Task: estimate the binary-encounter-Bethe (BEB) theory on Hartree-Fock orbitals with an ωB97M-V threshold result for gaseous Ru(allyl)(CO)3 (name: (allyl)tricarbonylruthenium) (remark: not checked against measurements; Hartree-Fock's electronic state may differ from DFT's).
Answer: peak total electron-impact ionization cross section 19.5 Å² and electron energy at the peak of the ionization cross section 86 eV

Q: What does binary-encounter-Bethe (BEB) theory on Hartree-Fock orbitals with an ωB97M-V threshold give for gaseous ZrHCl (name: chlorohydridozirconium) (remark: not checked against measurements; Hartree-Fock's electronic state may differ from DFT's)?
A: The peak total electron-impact ionization cross section is 9.06 Å² and the electron energy at the peak of the ionization cross section is 60 eV.